LAK + Landauer transport predicts that Cu at the Σ9 (114)[11̄0] symmetric tilt grain boundary in bcc W (substitutional solute on the W site, 4.69 atoms nm⁻²) (remark: the same calculation in r2SCAN missed its lab check on pure metals' clean boundaries; the functionals differ widely on the added resistance; may not be converged) has a change in specific resistance relative to the clean grain boundary of 0.49 fΩ m², an area-normalized resistance of 2.03 fΩ m², an average electron reflection coefficient of 60.9 % and a Landauer–Büttiker conductance per unit area of 0.2991 ×10¹⁵ S/m².